## SiC3 in Imm2, +1% [100] uniaxial strain
PBE+D3(BJ) results
hole effective mass (harmonic mean over directions): 0.538 mₑ